Compound & System & Functional & Remark & ¹⁷O NMR quadrupolar coupling parameter C_Q [MHz] \\
\hline
amorphous oxide with a metal composition of In:Ga:Zn = 5:1:6 & O atom (bonded to 2 In and 2 Zn at 1.94 to 2.23 Å), melt-quench model no. 4, without defects & r2SCAN with semicore states & such values missed their lab check; a learned potential made the glass & 1.60 \\